Relaxed structures from a DFT study of these cases:
- N on O's site with added H near the interface of amorphous HfO2 on amorphous InGa3Zn2O8
- N on O's site near the interface of amorphous HfO2 on amorphous InGa3Zn2O8

They can include metastable forms and reference structures, such as a clean host or a free molecule. Learned potentials proposed many of the starting structures, and made any amorphous part.

A periodic cell (Ga30HHf40In10NO159Zn20, charge +2), relaxed in r2SCAN:
261
Lattice="11 0 0 0 11 0 0 0 25.96" pbc="T T T"
O 6.29 8.385 0.017
Ga 0.861 4.833 0.2
O 0.612 1.323 0.386
Ga 1.804 9.352 0.554
O 4.522 5.729 0.738
O 4.282 10.983 0.66
O 0.458 8.109 0.872
O 3.439 8.446 0.903
Zn 4.759 1.887 0.977
O 10.273 5.836 0.964
In 9.73 2.426 1.094
O 7.678 9.95 1.324
Zn 7.263 0.838 1.711
O 1.835 5.512 1.675
O 7.18 5.854 1.704
Zn 7.08 7.953 1.766
In 9.81 9.787 1.809
O 1.075 10.377 1.949
Ga 1.408 1.297 2.127
O 6.221 2.61 2.145
Zn 5.706 4.565 2.072
Ga 4.499 9.765 2.084
O 3.162 2.029 2.178
Ga 0.523 6.773 2.277
O 8.977 7.78 2.334
O 0.591 3.039 2.382
O 9.326 0.83 2.453
Ga 8.897 5.603 2.529
In 3.481 6.758 2.455
O 8.887 3.715 2.552
Zn 2.631 3.841 2.701
O 5.241 8.075 2.846
O 5.787 0.059 2.968
O 1.732 7.856 3.152
O 4.247 4.888 3.379
O 3.374 10.161 3.498
Zn 7.556 2.851 3.636
O 10.589 5.807 3.564
Zn 4.066 1.015 3.696
Ga 1.528 9.663 3.728
Ga 0.166 4.074 3.888
O 10.304 9.623 3.967
O 1.173 0.757 4.064
O 8.175 6.035 4.293
In 10.083 0.779 4.488
In 9.046 7.946 4.492
Ga 6.747 10.646 4.465
O 1.899 4.271 4.57
Ga 5.446 7.873 4.703
O 7.092 8.883 4.705
O 8.015 0.986 4.909
O 3.481 6.9 4.865
O 10.236 2.955 5.016
O 6.632 3.529 5.138
Ga 3.472 5.052 5.163
O 3.685 1.984 5.254
Ga 7.216 5.182 5.56
O 1.622 9.325 5.589
O 5.882 6.416 5.706
O 5.86 0.266 5.958
In 1.896 1.266 6
Ga 2.759 8.027 6.108
Zn 5.054 2.908 6.168
O 4.574 8.697 6.338
O 10.798 0.329 6.549
O 9.734 7.903 6.451
Ga 7.444 1.153 6.733
Zn 0.009 9.322 6.662
Ga 10.43 3.394 6.783
O 4.07 4.527 6.847
Ga 4.723 10.399 7.079
O 1.046 2.662 7.306
O 10.528 5.144 7.259
O 7.926 5.195 7.294
O 3.022 0.041 7.375
Zn 5.636 7.223 7.396
O 6.289 2.335 7.59
O 9.066 2.321 7.556
Ga 9.124 6.611 7.604
O 2.051 7.412 7.691
O 8.276 10.779 7.739
Ga 9.899 0.625 8.188
Zn 0.954 5.854 8.211
O 7.385 7.665 8.188
O 0.402 9.797 8.636
O 5.733 10.449 8.613
In 7.697 3.605 8.687
Ga 4.205 4.652 8.777
Ga 7.426 9.437 8.787
O 4.558 6.649 8.893
Ga 2.188 10.336 8.864
Zn 1.76 2.631 9.007
O 3.771 2.845 9.146
Zn 5.449 1.566 9.178
O 10.22 6.873 9.189
Ga 2.853 7.385 9.427
O 3.453 9.179 9.548
O 6.004 4.593 9.604
O 2.377 5.448 9.564
O 1.945 0.759 9.961
O 9.904 0.989 10.026
Ga 10.732 8.659 9.976
O 8.959 9.346 10.017
O 7.177 2.004 10.085
In 6.334 6.635 10.159
O 6.424 8.877 10.443
O 8.894 4.108 10.464
O 1.352 7.818 10.596
Ga 4.869 9.93 10.579
Ga 9.6 5.83 10.671
O 4.844 0.755 10.789
O 1.176 3.131 10.764
Ga 8.316 0.887 11.018
Zn 0.487 0.402 11.122
N 8.203 6.929 11.138
In 3.269 2.018 11.218
Ga 1.867 4.821 11.376
Zn 7.199 3.433 11.548
Ga 7.98 8.82 11.592
O 3.561 4.052 11.675
O 0.015 5.305 11.691
O 0.045 9.567 11.839
O 5.093 6.719 11.869
In 10.279 3.121 12.015
O 7.813 10.582 12.243
O 4.559 9.497 12.344
O 8.293 2.048 12.511
Ga 4.742 5.086 12.53
Ga 1.141 8.033 12.485
O 10.955 1.268 12.789
O 2.117 6.31 12.825
O 2.78 0.926 12.911
O 6.268 4.175 12.969
H 7.687 7.098 13.085
Zn 5.566 8.123 13.161
O 1.278 3.672 13.353
O 10.617 7.394 13.442
O 7.575 8.03 13.358
Zn 10.339 10.427 13.441
Zn 3.425 10.227 13.62
O 9.698 4.176 13.8
Hf 0.276 5.464 13.874
O 2.131 8.623 14.024
Hf 7.408 0.816 14.119
Hf 1.535 1.889 14.127
O 4.313 5.253 14.375
O 5.717 2.026 14.707
Hf 3.167 6.913 14.718
Zn 9.304 7.634 14.83
O 8.91 10.64 14.75
Hf 5.751 4.021 15.05
O 4.909 7.96 14.952
O 0.53 10.809 15.031
O 8.447 2.111 15.348
O 6.114 10.598 15.253
O 1.673 5.648 15.377
O 2.999 2.409 15.503
O 3.288 10.569 15.521
O 7.345 5.051 15.595
O 10.111 5.905 15.629
O 0.348 2.207 15.763
Hf 9.145 4.063 15.82
Hf 9.928 0.832 16.124
Hf 4.585 0.984 16.119
O 7.987 7.954 16.136
Hf 1.566 9.475 16.154
Hf 6.155 8.865 16.441
O 2.676 7.68 16.596
O 10.94 8.104 16.637
O 5.401 3.937 17.026
O 10.967 4.119 17.083
Hf 0.696 6.203 17.101
Hf 1.814 2.99 17.16
O 5.478 7.172 17.525
O 10.127 10.377 17.518
O 5.935 1.196 17.61
O 8.44 4.266 17.72
Hf 6.844 5.607 17.812
Hf 9.113 8.515 17.801
O 9.505 1.832 17.888
O 3.485 1.873 17.895
O 4.917 9.705 17.907
O 7.466 9.694 17.924
O 2.126 10.108 17.889
O 2.189 4.826 18.021
Hf 3.676 8.071 18.436
O 1.026 1.78 18.567
O 8.225 6.846 18.679
Hf 5.262 2.836 18.805
Hf 10.051 3.646 18.914
O 10.746 5.767 18.914
O 1.644 7.506 18.972
Hf 6.403 10.951 19.239
Hf 10.077 0.431 19.267
Hf 2.662 0.501 19.328
O 6.067 4.757 19.424
O 10.14 8.43 19.562
O 3.838 6.46 19.68
O 6.907 2.082 19.797
Hf 1.78 5.615 19.933
O 4.617 0.927 19.995
O 3.244 9.409 20.087
O 8.366 10.8 20.121
O 0.773 10.781 20.189
O 0.722 3.903 20.331
O 8.84 4.527 20.267
O 4.174 3.439 20.433
O 9.845 2.089 20.476
Hf 9.463 6.493 20.459
Hf 0.974 8.768 20.526
O 6.136 9.748 20.939
O 2.348 1.609 21.134
Hf 4.743 5.316 21.185
Hf 7.612 3.244 21.287
O 0.413 6.784 21.277
O 8.051 7.683 21.317
Hf 0.546 2.296 21.547
O 2.664 5.588 21.755
Hf 8.103 9.626 21.809
Hf 4.365 9.038 21.865
O 10.269 9.461 21.945
Hf 4.195 2.005 22.001
O 6.64 4.892 21.985
O 5.295 7.174 22.021
O 2.281 8.432 22.16
O 6.215 2.135 22.503
O 9.141 5.714 22.477
O 4.208 10.955 22.518
O 8.691 2.807 22.946
O 4.239 3.967 22.904
Hf 7.235 6.668 22.944
O 0.47 3.478 23.141
Hf 1.624 6.755 23.087
O 0.419 0.932 23.237
O 7.194 8.702 23.494
O 8.661 10.765 23.49
Hf 10.661 10.146 23.75
Hf 9.648 4.372 23.881
O 3.161 1.713 24.021
O 0.331 8.198 23.989
O 4.281 8.916 24.017
Hf 7.089 2.189 24.397
O 3.098 6.351 24.419
O 0.308 5.784 24.528
O 5.791 5.954 24.467
Hf 3.912 10.856 24.553
O 6.058 0.305 24.677
Hf 1.261 2.17 24.673
O 8.467 6.566 24.74
Hf 4.13 4.469 24.79
O 1.91 10.29 24.954
O 8.026 3.907 25.077
Hf 7.489 9.956 25.128
Hf 4.626 7.445 25.349
O 5.418 2.995 25.404
Hf 10.179 7.344 25.402
O 10.664 3.489 25.535
O 2.325 3.81 25.486
O 9.579 9.411 25.505
Zn 7.192 5.464 25.805
O 8.176 1.252 25.906

A periodic cell (Ga30HHf40In10NO159Zn20, charge +3, net moment 1 μB), relaxed in r2SCAN:
261
Lattice="11 0 0 0 11 0 0 0 25.96" pbc="T T T"
O 6.32 8.395 0.038
Ga 0.857 4.835 0.193
O 0.594 1.314 0.384
Ga 1.803 9.341 0.549
O 4.525 5.735 0.737
O 4.296 10.981 0.658
O 0.448 8.104 0.878
O 3.443 8.443 0.898
Zn 4.731 1.896 0.957
O 10.254 5.839 0.975
In 9.726 2.404 1.091
O 7.621 9.972 1.298
Zn 7.215 0.86 1.71
O 1.825 5.498 1.675
O 7.182 5.835 1.692
Zn 7.062 7.898 1.774
In 9.823 9.768 1.804
O 1.077 10.367 1.949
Ga 1.401 1.285 2.124
O 6.197 2.6 2.145
Zn 5.693 4.557 2.059
Ga 4.497 9.761 2.081
O 3.151 2.021 2.177
Ga 0.521 6.758 2.282
O 8.941 7.817 2.322
O 9.287 0.784 2.444
O 0.574 3.015 2.396
In 3.478 6.75 2.442
Ga 8.898 5.56 2.514
O 8.872 3.677 2.551
Zn 2.622 3.833 2.703
O 5.241 8.066 2.843
O 5.794 0.054 2.984
O 1.732 7.841 3.152
O 4.242 4.884 3.377
O 3.376 10.149 3.498
Zn 7.534 2.838 3.639
O 10.576 5.791 3.564
Zn 4.059 1.008 3.689
Ga 1.529 9.648 3.73
Ga 0.165 4.058 3.899
O 10.307 9.598 3.97
O 1.161 0.735 4.067
O 8.157 6.024 4.259
In 10.073 0.756 4.485
In 9.033 7.929 4.487
Ga 6.741 10.628 4.487
O 1.897 4.268 4.574
Ga 5.429 7.858 4.704
O 7.081 8.863 4.717
O 8.016 0.956 4.934
O 3.482 6.897 4.874
O 10.229 2.94 5.026
O 6.617 3.508 5.142
Ga 3.471 5.046 5.161
O 3.679 1.94 5.27
Ga 7.209 5.167 5.531
O 1.622 9.312 5.596
O 5.879 6.399 5.7
O 5.874 0.229 6
In 1.891 1.218 6.006
Ga 2.758 8.015 6.123
Zn 5.041 2.882 6.169
O 4.573 8.678 6.36
O 10.785 0.291 6.548
O 9.711 7.876 6.459
Zn 0.001 9.286 6.659
Ga 7.453 1.121 6.761
Ga 10.422 3.359 6.795
O 4.055 4.505 6.85
Ga 4.721 10.374 7.108
O 1.035 2.616 7.316
O 10.527 5.106 7.309
O 7.933 5.178 7.255
O 3.016 0.005 7.4
Zn 5.646 7.197 7.389
O 6.275 2.307 7.599
O 9.049 2.281 7.558
Ga 9.134 6.573 7.612
O 2.028 7.404 7.704
O 8.272 10.735 7.795
Ga 9.909 0.588 8.191
Zn 0.987 5.805 8.199
O 7.373 7.606 8.264
In 7.677 3.614 8.654
O 0.371 9.783 8.657
O 5.72 10.415 8.664
Ga 4.193 4.639 8.773
Ga 7.438 9.391 8.826
O 4.535 6.651 8.872
Ga 2.17 10.308 8.885
Zn 1.76 2.598 9.012
Zn 5.428 1.567 9.19
O 3.782 2.813 9.16
O 10.161 6.876 9.229
Ga 2.842 7.362 9.44
O 5.99 4.609 9.584
O 2.391 5.415 9.567
O 3.432 9.159 9.602
O 1.944 0.74 9.969
O 9.886 0.956 10.022
Ga 10.736 8.65 10.019
O 7.127 2.056 10.085
O 8.938 9.218 10.127
In 6.269 6.651 10.168
O 8.902 4.111 10.395
O 6.442 8.833 10.477
O 1.339 7.78 10.599
Ga 4.88 9.908 10.57
Ga 9.636 5.807 10.66
O 4.842 0.739 10.806
O 1.204 3.103 10.774
Ga 8.313 0.997 11.01
Zn 0.478 0.416 11.128
In 3.252 2.005 11.245
Ga 1.882 4.795 11.401
N 8.051 6.513 11.398
Zn 7.182 3.492 11.522
O 3.583 4.038 11.686
O 0.034 5.278 11.685
Ga 7.934 8.99 11.672
O 4.984 6.768 11.849
O 0.079 9.576 11.846
In 10.298 3.143 12.065
O 7.676 10.744 12.209
H 7.796 6.017 12.254
O 4.684 9.542 12.385
O 8.33 2.157 12.487
Ga 4.719 5.124 12.539
Ga 1.158 8.027 12.489
O 10.96 1.269 12.791
O 2.134 6.306 12.834
O 2.794 0.903 12.931
O 6.305 4.295 12.946
O 7.673 8.035 13.189
Zn 5.695 8.075 13.154
O 1.276 3.674 13.349
O 10.626 7.385 13.401
Zn 10.402 10.411 13.472
Zn 3.475 10.214 13.643
O 9.699 4.236 13.806
Hf 0.297 5.497 13.889
O 2.162 8.643 14.005
Hf 7.399 0.866 14.108
Hf 1.535 1.88 14.136
O 4.33 5.278 14.388
Zn 9.05 7.484 14.585
O 5.711 2.083 14.664
Hf 3.194 6.943 14.721
O 8.928 10.702 14.697
O 4.961 7.993 14.912
Hf 5.797 4.07 15.041
O 0.574 10.858 15.04
O 8.435 2.161 15.341
O 6.136 10.656 15.255
O 1.695 5.683 15.386
O 2.984 2.425 15.5
O 3.334 10.582 15.541
O 7.378 5.111 15.598
O 10.111 5.961 15.623
O 0.318 2.263 15.739
Hf 9.177 4.094 15.83
Hf 9.923 0.869 16.107
Hf 4.588 1.045 16.1
O 7.99 8.014 16.067
Hf 1.579 9.499 16.176
Hf 6.177 8.912 16.441
O 2.728 7.725 16.586
O 0.011 8.135 16.678
O 5.424 3.947 17.004
O 10.971 4.155 17.082
Hf 0.706 6.236 17.103
Hf 1.813 3.022 17.156
O 5.492 7.19 17.486
O 10.151 10.405 17.487
O 5.925 1.21 17.602
O 8.444 4.277 17.719
Hf 9.152 8.526 17.731
Hf 6.857 5.625 17.805
O 3.486 1.909 17.891
O 9.502 1.85 17.878
O 7.505 9.725 17.896
O 2.147 10.135 17.9
O 2.199 4.845 18.025
O 4.963 9.701 17.965
Hf 3.694 8.085 18.444
O 1.024 1.812 18.556
O 8.247 6.873 18.633
Hf 5.267 2.856 18.799
Hf 10.056 3.662 18.914
O 10.757 5.785 18.914
O 1.66 7.519 18.968
Hf 10.068 0.438 19.25
Hf 6.4 10.955 19.225
Hf 2.66 0.535 19.327
O 6.068 4.776 19.413
O 10.144 8.463 19.533
O 3.856 6.479 19.678
O 6.906 2.097 19.788
Hf 1.784 5.629 19.933
O 4.615 0.946 19.994
O 3.237 9.423 20.094
O 8.361 10.816 20.118
O 0.767 10.808 20.181
O 0.718 3.921 20.338
O 8.838 4.551 20.255
O 4.176 3.456 20.428
Hf 9.472 6.52 20.438
O 9.838 2.103 20.464
Hf 0.979 8.791 20.512
O 6.137 9.762 20.94
O 2.343 1.632 21.135
Hf 4.747 5.33 21.18
Hf 7.621 3.253 21.273
O 0.414 6.812 21.27
O 8.046 7.692 21.297
Hf 0.536 2.307 21.545
O 2.666 5.613 21.754
Hf 8.106 9.635 21.791
Hf 4.365 9.051 21.858
O 10.269 9.473 21.939
Hf 4.192 2.017 21.992
O 6.642 4.898 21.98
O 5.3 7.186 22.021
O 2.276 8.454 22.169
O 6.215 2.15 22.496
O 9.15 5.723 22.461
O 4.196 10.966 22.515
O 8.688 2.819 22.942
O 4.234 3.977 22.9
Hf 7.241 6.669 22.924
O 0.46 3.484 23.147
Hf 1.619 6.776 23.079
O 0.42 0.936 23.235
O 7.208 8.7 23.492
O 8.659 10.78 23.482
Hf 10.659 10.152 23.744
Hf 9.642 4.385 23.882
O 3.155 1.722 24.029
O 0.314 8.204 23.992
O 4.303 8.926 24.019
Hf 7.078 2.191 24.38
O 3.099 6.372 24.425
O 0.309 5.794 24.537
O 5.795 5.965 24.465
Hf 3.902 10.864 24.547
O 6.049 0.316 24.653
Hf 1.252 2.176 24.671
O 8.476 6.529 24.726
Hf 4.122 4.473 24.78
O 1.909 10.284 24.954
O 8.033 3.881 25.093
Hf 7.486 9.975 25.091
Hf 4.629 7.447 25.335
O 5.415 3.004 25.398
Hf 10.166 7.346 25.402
O 10.658 3.492 25.541
O 2.321 3.814 25.484
O 9.565 9.417 25.517
Zn 7.187 5.442 25.792
O 8.149 1.225 25.92

A periodic cell (Ga30HHf40In10NO159Zn20, charge +3, net moment 1 μB), relaxed in r2SCAN:
261
Lattice="11 0 0 0 11 0 0 0 25.96" pbc="T T T"
O 6.322 8.391 0.037
Ga 0.861 4.835 0.195
O 0.591 1.315 0.388
Ga 1.804 9.346 0.552
O 4.528 5.737 0.74
O 4.296 10.989 0.66
O 0.45 8.11 0.875
O 3.447 8.449 0.896
Zn 4.732 1.904 0.961
O 10.258 5.844 0.974
In 9.723 2.415 1.092
O 7.623 9.974 1.302
Zn 7.215 0.866 1.71
O 1.829 5.508 1.671
O 7.181 5.848 1.701
Zn 7.067 7.913 1.775
In 9.822 9.781 1.801
O 1.079 10.374 1.951
Ga 1.4 1.296 2.125
O 6.201 2.613 2.141
Zn 5.691 4.569 2.072
Ga 4.497 9.771 2.082
O 3.15 2.032 2.178
Ga 0.525 6.768 2.278
O 8.945 7.824 2.322
O 9.284 0.799 2.447
O 0.574 3.027 2.392
In 3.479 6.766 2.437
Ga 8.9 5.584 2.52
O 8.884 3.699 2.553
Zn 2.618 3.845 2.703
O 5.244 8.082 2.842
O 5.793 0.069 2.984
O 1.734 7.852 3.15
O 4.229 4.908 3.379
O 3.375 10.158 3.5
Zn 7.539 2.863 3.633
O 10.58 5.811 3.563
Zn 4.056 1.017 3.691
Ga 1.526 9.659 3.728
Ga 0.152 4.072 3.89
O 10.304 9.617 3.966
O 1.156 0.756 4.067
O 8.171 6.049 4.273
In 10.069 0.777 4.485
In 9.041 7.952 4.492
Ga 6.746 10.649 4.485
O 1.884 4.283 4.571
Ga 5.432 7.885 4.703
O 7.087 8.885 4.708
O 8.011 0.989 4.935
O 3.485 6.933 4.881
O 10.216 2.966 5.029
O 6.6 3.566 5.103
Ga 3.447 5.082 5.152
O 3.678 1.956 5.266
Ga 7.213 5.199 5.541
O 1.611 9.334 5.592
O 5.888 6.437 5.709
O 5.882 0.234 6.004
In 1.883 1.258 6.001
Zn 5.031 2.939 6.131
Ga 2.766 8.059 6.127
O 4.577 8.716 6.365
O 9.715 7.905 6.467
O 10.767 0.316 6.55
Zn 0.003 9.317 6.675
Ga 7.439 1.154 6.757
Ga 10.408 3.407 6.794
O 4.034 4.551 6.835
Ga 4.713 10.412 7.114
O 1.009 2.639 7.311
O 10.527 5.15 7.319
O 7.928 5.204 7.28
O 3.004 0.03 7.388
Zn 5.643 7.241 7.389
O 6.264 2.355 7.544
O 9.046 2.34 7.585
Ga 9.125 6.609 7.621
O 2.046 7.482 7.727
O 8.258 10.786 7.812
Ga 9.902 0.652 8.186
Zn 0.987 5.889 8.185
O 7.366 7.666 8.257
In 7.589 3.622 8.655
O 0.405 9.806 8.657
O 5.667 10.516 8.7
Ga 4.155 4.668 8.751
Ga 7.414 9.45 8.839
O 4.525 6.71 8.872
Ga 2.193 10.335 8.887
Zn 1.734 2.634 9.006
Zn 5.364 1.574 9.114
O 3.737 2.852 9.137
O 10.205 6.918 9.22
Ga 2.865 7.438 9.463
O 5.945 4.642 9.551
O 2.386 5.461 9.552
O 3.452 9.246 9.691
O 1.97 0.771 9.967
O 9.97 0.976 10.023
O 7.216 1.98 10.002
Ga 10.767 8.709 10.025
O 8.956 9.255 10.113
In 6.245 6.681 10.154
O 8.864 4.247 10.447
O 6.436 8.916 10.469
O 1.349 7.784 10.615
Ga 9.709 5.971 10.733
Ga 4.915 10.06 10.676
O 1.149 3.129 10.772
O 4.991 0.976 10.985
Ga 8.412 0.975 11.011
H 8.133 4.253 11.093
Zn 0.546 0.416 11.179
In 3.199 2.033 11.24
N 8.12 6.824 11.247
Ga 1.869 4.83 11.35
Zn 6.357 2.589 11.663
O 3.533 4.051 11.678
O 0.03 5.266 11.704
Ga 7.937 8.957 11.659
O 5.045 6.724 11.864
O 0.096 9.572 11.858
In 10.296 3.117 12.144
O 7.785 10.704 12.228
O 4.731 9.558 12.422
O 8.225 2.127 12.487
Ga 4.728 5.085 12.52
Ga 1.171 8.015 12.509
O 10.895 1.234 12.818
O 2.136 6.282 12.834
O 2.691 0.837 12.861
O 6.164 4.005 12.854
O 7.684 7.989 13.204
Zn 5.691 8.068 13.169
O 1.24 3.612 13.385
O 10.629 7.353 13.395
Zn 10.377 10.367 13.484
Zn 3.49 10.204 13.636
O 9.689 4.236 13.811
Hf 0.326 5.468 13.908
O 2.17 8.611 14.023
Hf 7.43 0.794 14.145
Hf 1.537 1.817 14.167
O 4.378 5.269 14.373
Zn 9.045 7.401 14.591
O 5.723 2.005 14.682
Hf 3.223 6.923 14.732
O 8.939 10.627 14.755
O 4.968 7.961 14.936
Hf 5.799 4.008 15.027
O 0.58 10.835 15.041
O 8.46 2.109 15.346
O 6.149 10.601 15.281
O 1.722 5.65 15.397
O 2.994 2.385 15.492
O 7.384 5.045 15.55
O 3.322 10.567 15.527
O 10.129 5.925 15.628
O 0.316 2.237 15.757
Hf 9.19 4.047 15.834
Hf 9.939 0.83 16.133
Hf 4.604 0.99 16.122
O 7.991 7.948 16.076
Hf 1.587 9.467 16.177
Hf 6.181 8.862 16.454
O 2.738 7.698 16.596
O 0.019 8.105 16.678
O 5.426 3.908 16.988
O 10.985 4.131 17.091
Hf 0.723 6.211 17.113
Hf 1.827 3 17.161
O 5.495 7.164 17.523
O 10.169 10.372 17.511
O 5.951 1.19 17.611
O 8.45 4.256 17.706
Hf 9.16 8.492 17.735
Hf 6.86 5.603 17.799
O 9.51 1.823 17.892
O 3.501 1.88 17.887
O 4.96 9.694 17.948
O 7.515 9.686 17.904
O 2.157 10.114 17.896
O 2.211 4.82 18.034
Hf 3.702 8.065 18.452
O 1.04 1.793 18.557
O 8.254 6.843 18.637
Hf 5.278 2.833 18.8
Hf 10.063 3.64 18.919
O 10.764 5.766 18.917
O 1.665 7.5 18.97
Hf 6.408 10.932 19.226
Hf 10.072 0.411 19.269
Hf 2.671 0.512 19.329
O 6.072 4.758 19.4
O 10.146 8.438 19.538
O 3.851 6.457 19.688
O 6.915 2.082 19.796
Hf 1.789 5.612 19.942
O 4.625 0.928 19.993
O 3.247 9.406 20.094
O 8.361 10.798 20.122
O 0.779 10.785 20.182
O 0.723 3.903 20.338
O 8.842 4.528 20.251
O 4.186 3.439 20.429
Hf 9.472 6.498 20.441
O 9.85 2.082 20.474
Hf 0.983 8.769 20.514
O 6.138 9.742 20.941
O 2.351 1.615 21.134
Hf 4.746 5.314 21.185
Hf 7.625 3.239 21.279
O 0.416 6.795 21.274
O 8.05 7.676 21.301
Hf 0.547 2.295 21.552
O 2.664 5.593 21.765
Hf 8.105 9.618 21.795
Hf 4.368 9.038 21.864
O 10.269 9.466 21.936
Hf 4.199 2.005 21.994
O 6.645 4.887 21.974
O 5.3 7.171 22.026
O 2.28 8.44 22.169
O 6.219 2.139 22.5
O 9.15 5.707 22.461
O 4.202 10.956 22.517
O 4.24 3.966 22.902
Hf 7.243 6.656 22.927
O 8.69 2.809 22.952
O 0.465 3.476 23.15
Hf 1.622 6.764 23.083
O 0.423 0.928 23.239
O 7.206 8.689 23.494
O 8.659 10.768 23.482
Hf 10.659 10.146 23.742
Hf 9.645 4.378 23.884
O 3.157 1.715 24.027
O 0.317 8.199 23.991
O 4.301 8.92 24.023
Hf 7.079 2.188 24.385
O 3.103 6.364 24.427
O 0.31 5.79 24.538
O 5.799 5.955 24.468
Hf 3.905 10.86 24.549
O 6.052 0.31 24.657
Hf 1.255 2.171 24.675
O 8.478 6.525 24.727
Hf 4.125 4.468 24.78
O 1.911 10.287 24.956
O 8.037 3.878 25.1
Hf 7.487 9.967 25.093
Hf 4.634 7.44 25.337
O 5.416 3 25.397
Hf 10.168 7.344 25.403
O 10.663 3.492 25.543
O 2.325 3.809 25.487
O 9.565 9.415 25.517
Zn 7.192 5.441 25.801
O 8.152 1.224 25.922
